Computed values

r2SCAN+rVV10 run on a-TiO2 slab with 4.1 OH per nm² following Mo(CO)6 → Mo(CO)5(ads) + CO(g), reaction Mo(CO)5* + H2 → Mo(CO)5(H2) (which leaves the surface), 1.46 nm² surface unit cell (remark: one patch of a glass that a learned potential made) finished: d_TS(Mo–H) of the bond formed in the reaction = 2.65 Å, Mo–O separation at the saddle point for the bond that breaks = 3.02 Å, lower bound on the saddle-point imaginary frequency = 171 cm⁻¹, zero-point correction to the activation energy measured from the separated reactants = 0.07 eV
r2SCAN+rVV10 run on Si(100)-(2×1), with one H on each dimer atom, carrying the product of Mo(CO)6 → Mo(CO)5* + CO, reaction Mo(CO)5* + H2 → Mo(CO)4(H2)* + CO, 1.18 nm² cell finished: d_TS(Mo–H) of the bond formed in the reaction = 2.62 Å, Mo–C separation at the saddle point for the bond that breaks = 3.02 Å, lower bound on the saddle-point imaginary frequency = 222 cm⁻¹, zero-point correction to the activation energy measured from the separated reactants = 0.04 eV
r2SCAN+rVV10 run on hydroxylated (101) surface of α-cristobalite SiO2, 4.9 OH nm⁻², all single silanols, reaction O-MoCl4* + BH3 → O-MoHCl3* + BH2Cl (ligand swap with a co-reactant; following O-H* + MoCl5 → O-MoCl4* + HCl; the grafted Mo is bonded to one O of the surface), surface cell area 1.63 nm² finished: transition-state interatomic distance of the Mo–H bond made in the reaction = 1.69 Å, transition-state interatomic distance of the B–Cl bond made in the reaction = 1.78 Å, R(H-B) in the transition-state geometry, bond broken = 2.19 Å, R(Mo-Cl) in the transition-state geometry, bond broken = 2.92 Å, minimum possible magnitude of the imaginary frequency at the saddle point = 170 cm⁻¹